Computed values

| Formula | Symmetry | System | Method | Remark | Volume [Å³ per atom] |
|---|---|---|---|---|---|
| HgZn₂In₂O₆ | R3m, no. 160 | - | HSE | - | 13.6 |
| Mg₂PbSeS₂ | C2/m, no. 12 | - | HSE | - | 21.4 |
| NaCaCdP | F-43m | - | PBEsol+D3(BJ) | - | 21.1 |
| KTlAu2Te2 | C2/m | - | r²SCAN | - | 30.9 |
| chalcopyrite ZnSnP2 | I-42d | +0.8% biaxial strain in the (100) plane | GGA-PBEsol | - | 22.5 |
| Cd₂ZnSe₃ | Cm, no. 8 | - | GGA-PBEsol | - | 26.1 |
| HfTiSe₂Te₂ | P3m1, no. 156 | - | LDA | - | 24.1 |
| Ga₂In₂Te₅Se | Cm, no. 8 | - | r²SCAN+D3(BJ) | - | 31.0 |
| Cd₃In₂GaP₃Se₃ | Cm, no. 8 | (010)-plane biaxial strain: +1.6% | HSE | - | 26.7 |
| W₈AlC₃ | P422, no. 89 | - | GGA-PBEsol | - | 12.6 |
| TiPtCu₂ | P4/mmm, no. 123 | - | HSE | - | 13.9 |
| GaAl₃N₃As | Cm, no. 8 | pressurized to 6 GPa | HSE | - | 12.7 |
| BeS | P42/mnm | +0.5% uniaxial strain along [001] | LDA | - | 14.6 |
| Ag₂TlPBr₆ | R3̄, no. 148 | - | r²SCAN | - | 31.6 |
| TiRu₆P₄ | P6̄m2, no. 187 | - | MS-B86bl | - | 13.4 |
| NbNi₅ | F4̄3m, no. 216 | pressurized to 4 GPa | LDA | - | 11.0 |
| MnTaGaC | P-3m1 | - | HSE | doubtful | 13.3 |
| MoNiGa | Imma | - | r²SCAN | - | 12.9 |
| Si₂Br | R3̄m, no. 166 | - | rev-vdW-DF2 | - | 24.7 |
| IrSbTe | P2₁3, no. 198 | - | vdW-DF3-opt1 | - | 22.4 |
| Ga₅N₂P₂As | Imm2, no. 44 | - | MACE-MPA-0 (machine-learned potential) | - | 17.3 |
| AuAl | Pm3̄m, no. 221 | - | EAM (force field) | - | 17.6 |
| Ga₂AlPAs₂ | P3m1, no. 156 | (0001)-plane biaxial strain: +1.5% | GGA-PBEsol | - | 22.4 |
| InGa₅P₃Sb₃ | P3m1, no. 156 | - | HSE | - | 25.5 |